bond scission of adsorbed CCHCHCHCO that gives CCHCHCHC* and O* on iridium (100); harmonic transition-state theory on r2SCAN+rVV10//rev-vdW-DF2 (remark: the same calculation in rev-vdW-DF2 missed its lab check on barriers); log10 k_fwd (s⁻¹) at 200 °C 5.6; log10 k_fwd (s⁻¹) at 300 °C 6.8; log10 k_fwd (s⁻¹) at 400 °C 7.7; log10 of the reverse rate coefficient in s⁻¹ per surface site at 300 °C, for unit coverages of the reacting species 5.2
slab model of the monoclinic ZrO2 (-111) surface (P21/c, free-standing, 6 cation layers), clean surfaces, 2 Dy substituting for Zr and 1 O vacancy per 44 Å² cell, dopants in the subsurface (second) cation layer; PBEsol on r2SCAN+rVV10 geometries (remark: not checked against measurements; includes a move of the O vacancy to the surface); solution energy per Dy, taking up bixbyite Dy2O3 and giving off monoclinic ZrO2 0.123 eV per Dy; ΔE_vac(doped) − ΔE_vac(undoped) with ΔE_vac taken as dopant-side face minus far face -0.38 eV
rhombohedral lanthanum aluminate, substitutional tantalum impurity at the aluminum site; DD-RSH-CAM; zero-phonon transition energy for hole capture by the q = +1 defect 5.35 eV; relaxation energy E_rel (hole capture, initial charge +1) 1.07 eV; ⟨ħω⟩ (h⁺ capture, initial q = +1) 83 meV; S (Huang–Rhys, lower bound) for h⁺ capture at q = +1 13.0; classical hole capture barrier (q = +1) 4.26 eV; photoluminescence peak energy for radiative recombination of a valence-band hole with the defect in charge state +1 4.28 eV
monoclinic ZrO2 in P21/c, La on Zr's site next to Ti on Zr's site, charge 0, spin 1/2, about C1 symmetry, nucleus: O with 1 Ti at 1.89 Å, 1 Zr at 2.14 Å, 1 O at 2.16 Å and 1 La at 2.50 Å, 2.16 Å from the atom with the most spin; DD-PBE0 on HSE06 geometries (remark: a lower, rearranged state exists); isotropic ¹⁷O HFCC -51.8 MHz; uniaxial hyperfine constant b of the oxygen-17 nucleus (A∥ = a + 2b) -53.1 MHz; quadrupolar coupling constant χ of oxygen-17 -4.75 MHz; local spin population from Voronoi analysis 0.326 electrons
ferroelectric lithium niobate, argon in an interstitial position; HSE06 hybrid DFT (remark: the guest may have taken a host atom's site; this charge state isn't settled); r_min(Ar–O), charge state q = -1 2.41 Å
hafnium oxide (HfO2) in Pca21, substitutional carbon impurity at the oxygen site neighboring a substitutional titanium impurity at the hafnium site, charge +1, spin 1/2, on the O site with 3 Hf at a mean 2.10 Å, about C1 symmetry, nucleus: O with 1 C at 1.41 Å, 2 Hf at 2.18 to 2.42 Å and 1 Ti at 2.20 Å, 1.41 Å from the atom with the most spin; r2SCAN on HSE06 geometries (remark: this charge is never the stable one; the electron may be partly the host's own; in a test radical the isotropic part was over 25% off the all-electron value); isotropic ¹⁷O HFCC -19.7 MHz; uniaxial hyperfine constant b of the oxygen-17 nucleus (A∥ = a + 2b) -13.2 MHz
a-SiBCN containing 8 at.% H (Si28B24N54C8H10 cell), reaction Si-N + CH3OH → Si-OCH3 + H-N of one molecule with one Si-N bond, reactant complex, one representative bond of original length 1.75 Å between the attacked Si (bound to 4 N) and the leaving N (bound to 3 Si, at 99° and 125° to the bond); r2SCAN+rVV10 (remark: the glass is a bond-switching model); Si···N separation of the attacked centre and the leaving atom 1.75 Å; r(Si_attacked–O_molecule) 3.98 Å; separation between the incoming molecule's O and the transferred H 0.98 Å; N···H distance (leaving atom to transferred atom) 4.06 Å
diffusion of the interstitial O along the coincidence interface of NiAl(110) with two sheets of graphene, coincidence lattice of 9:20 surface meshes, azimuthal rotation 30°, graphene strained by 0.8% and -1.2%; rev-vdW-DF2 (remark: the same calculation in r2SCAN missed its lab check; an idealized interface); ΔE_seg (reference: same defect in bulk NiAl, negative = segregation favored) -2.29 eV
amorphous phase of In-Ga-Zn-O with 2:1:3 cation stoichiometry, Zn atom (neighbours O at 1.89, 1.91 and 1.99 Å; H at 1.81 Å; nearest metal Ga at 2.96 Å; 1.8 Å from the defect) at an O vacancy holding one H (charge +1; as H on metal; the missing O was bonded to 2 In and 2 Zn; nearest metals Zn at 2.0 Å, In at 2.1 Å, In at 2.4 Å, Zn at 2.5 Å and Zn at 3.5 Å); HSE06 ΔSCF on r2SCAN geometries (remark: not checked against measurements; a learned potential made the glass; without the cell's charged background, about 0.2 eV higher per unit of positive charge); Zn 2p BE shift vs. mean Zn BE of the defect-free film 0.61 eV
bare Si0.5Ge0.5(100), with buckled dimers (p(2×2)), intact adsorbed hexafluorobutadiene, coverage 0.82 per nm²; r2SCAN on r2SCAN+rVV10 geometries (remark: one random arrangement of the alloy); change in the vacuum energy level from the adsorbate-free to the adsorbate-covered surface 0.55 eV
Mo_3 on clean GaN(10-10), lowest-energy isomer identified, without surface reaction; rev-vdW-DF2 (remark: the same calculation in r2SCAN+rVV10 missed its lab check; the intact adatom is only metastable; rests on an intact structure that is metastable against reacting with the surface); per-atom dissociation energy of the supported cluster into isolated adatoms 1.13 eV; adatom detachment energy (one atom, final state an isolated adatom) 1.14 eV
platinum (Pt) in Fm-3m, Ir on Pt's site at the 1/2⟨110⟩ 60° dislocation, 1/2⟨110⟩(111) slip system, dislocation line along ⟨110⟩, one defect every 8.3 Å along the dislocation; DFT (PBEsol) (remark: the same calculation in r2SCAN missed its lab check in other metals; only the best place tried, as it's hardly bound or is repelled); dislocation binding energy E_b (E_b > 0 means attraction) 0.00 eV
cyclo[CH2CH2CH2CH2CH2CH]* + * → cyclo[CH2CH2CH2CH2CHCH]* + H* on Si/Ti-terminated TiSi2(131) in the C54 structure, Miller indices referred to axes with a < b < c; harmonic transition-state theory on r2SCAN+rVV10//rev-vdW-DF2 (remark: the same calculation in rev-vdW-DF2 missed its lab check on barriers); log10 k_fwd (s⁻¹) at 200 °C 5.3; log10 k_fwd (s⁻¹) at 300 °C 6.8; log10 k_fwd (s⁻¹) at 400 °C 7.9; log10 of the reverse rate coefficient in s⁻¹ per surface site at 300 °C, for unit coverages of the reacting species 9.5
Cd-doped GaP (F-43m, 3.9×10²⁰ cm⁻³, 1.56% of Ga sites substituted), neutral dopants in a periodic supercell, undoped r2SCAN lattice parameters, without SOC; r2SCAN meta-GGA (remark: the same calculation in HSE06 missed its lab check); m*_opt (holes) 0.480 m₀; bare plasma frequency ω_p 1.05 eV
reaction Al(N(CH3)2)2(CH3O)* → Al(N(CH3)2)(CH3O)* + N(CH3)2* on Al-terminated D023-ZrAl3(110); harmonic transition-state theory on rev-vdW-DF2 (remark: this method missed its lab check on barriers); log10 k_fwd (s⁻¹) at 200 °C 6.2; log10 k_fwd (s⁻¹) at 300 °C 7.7; log10 k_fwd (s⁻¹) at 400 °C 8.7; log10 of the reverse rate coefficient in s⁻¹ per surface site at 300 °C, for unit coverages of the reacting species 6.4; reactive sticking coefficient at 300 °C (log10) 0.0
S at the [1-10]-tilt Σ3 (111) symmetric grain boundary in bcc W, with 1.44 solute atoms per square nanometre; r2SCAN meta-GGA (remark: this method missed its lab check); segregation energy at the most stable site, relative to the most stable site in bulk W (negative = bound) -3.17 eV